Computed values

Formula, Space group, System, Functional, Remark, Result
Hf2Zr3TiN6, C2/m, -, PBEsol, -, density of states within about 0.4 eV of the Fermi level 0.364 states/eV per atom
Co1 Pd2 Sc4 Zn1, "R-3m, No. 166", "neutral Sc vacancy (VSc) (next to 3 Co, 4 Pd, 6 Sc and 1 Zn), 32-site supercell", r²SCAN, -, density of states within about 0.4 eV of the Fermi level 0.584 states/eV per atom
Ba2 Cd2 Sb3, "C2/m, No. 12", "Ag dopant on a Cd site (AgCd) (site 1 of 2), x_Ag = 12.5%", PBEsol, -, density of states within about 0.4 eV of the Fermi level 0.286 states/eV per atom
Ag4 Ca3 Mg7, "C2/m, No. 12", -, r²SCAN, -, density of states within about 0.4 eV of the Fermi level 0.498 states/eV per atom
In1 Se1, "Pmmn, No. 59", "Sn dopant on an In site (SnIn) (6-fold site), site fraction 1/12", r²SCAN, -, density of states within about 0.4 eV of the Fermi level 0.158 states/eV per atom
C3 In2 N3 Zr8, "P-3m1, No. 164", "Hf dopant on a Zr site (HfZr) (next to 6 C), site fraction 1/24", PBEsol, doubtful, density of states within about 0.4 eV of the Fermi level 0.265 states/eV per atom
Hf1 Se2 Ta1 Te2, "P2/m, No. 10", "Bi dopant on a Hf site (BiHf), site fraction 1/4", PBEsol, -, density of states within about 0.4 eV of the Fermi level 0.419 states/eV per atom
Fe1 Ir3, "P4/mmm, No. 123", -, SOGGA, -, density of states within about 0.4 eV of the Fermi level 1.084 states/eV per atom; largest spin moment on one atom 2.211 μB
Si1 Ti1 Zr1, "P31m, No. 157", "Ge dopant on a Si site (GeSi) (next to 6 Ti and 3 Zr), site fraction 1/9", HSE06, -, density of states within about 0.4 eV of the Fermi level 0.459 states/eV per atom
ε-TaN, "P-62m, No. 189", "Ru dopant on a Ta site (RuTa) (6-fold site), site fraction 1/18", r²SCAN, -, density of states within about 0.4 eV of the Fermi level 0.166 states/eV per atom
Pt2 S3 Se3 Ta1, "P3m1, No. 156", "neutral S antisite on the Se site (SSe) (site 2 of 3), 36-site supercell", rVV10, -, density of states within about 0.4 eV of the Fermi level 0.288 states/eV per atom
S5 Se5 Ta2 W3, "Cm, No. 8", "neutral S vacancy (VS) (site 2 of 5), 30-site supercell", optB88-vdW, -, density of states within about 0.4 eV of the Fermi level 0.334 states/eV per atom